r2SCAN predicts that Ag2Ba4Pt (C2/m) has an a-axis length of 16.96 angstrom, a b of 4.788 angstrom, a cell parameter along the c axis of 7.053 angstrom, a calculated density of 5.691 g/cm³, an average distance from each atom to its closest neighbor of 3.066 angstrom and an angle β between the conventional lattice vectors a and c of 102.1 degrees.